DFT-PBEsol gives TiIrCoAl (F-43m, cubic) (at 16 GPa) (remark: without LO-TO splitting) a highest-frequency Γ mode without LO–TO splitting of 368 cm-1.
DFT (LDA) predicts that KPdO6Br (P312, trigonal) (remark: without LO-TO splitting) has a highest-frequency Γ mode without LO–TO splitting of 672 cm-1.
DFT-r2SCAN predicts that Li2SiSe3 (Cc, monoclinic) (in the Li2SiS3 lattice) (remark: without LO-TO splitting) has a highest-frequency Γ mode without LO–TO splitting of 514 cm-1.
DFT-HSE06 gives RuRhInSn (F-43m, cubic) (remark: without LO-TO splitting) a highest-frequency Γ mode without LO–TO splitting of 179 cm-1.
DFT-r2SCAN predicts that Ca4GeS5 (I4, tetragonal) (at 2 GPa) (remark: without LO-TO splitting) has a highest-frequency Γ mode without LO–TO splitting of 271 cm-1.
DFT-PBEsol predicts that MgTl2Se4 (P-42m) (remark: without LO-TO splitting) has a highest-frequency Γ mode without LO–TO splitting of 291 cm-1.
DFT-HSE06 predicts that NiAs-type chromium monoselenide (remark: not the ground state; without LO-TO splitting) has a highest-frequency Γ mode without LO–TO splitting of 250 cm-1.
DFT-r2SCAN predicts that In2Ga2As3Sb (P3m1, trigonal) (+1% (0001) biaxial strain, out-of-plane dimension fixed) (remark: without LO-TO splitting) has a highest-frequency Γ mode without LO–TO splitting of 247 cm-1.
MACE-MPA-0 (machine-learned potential) gives WNi3 (Pm-3m, cubic) (remark: without LO-TO splitting) a highest-frequency Γ mode without LO–TO splitting of 214 cm-1.
DFT-r2SCAN gives TiRhNiCu (Pmmm) (on the lattice of HfRhNiCu) (remark: without LO-TO splitting) a highest-frequency Γ mode without LO–TO splitting of 219 cm-1.
PET-OMat-S (machine-learned potential) predicts that PbCdSSe (P63mc, hexagonal) (remark: without LO-TO splitting) has a highest-frequency Γ mode without LO–TO splitting of 259 cm-1.
PET-OMat-S (machine-learned potential) gives ScPd5Al4 (P4/mmm, tetragonal) (remark: without LO-TO splitting) a highest-frequency Γ mode without LO–TO splitting of 305 cm-1.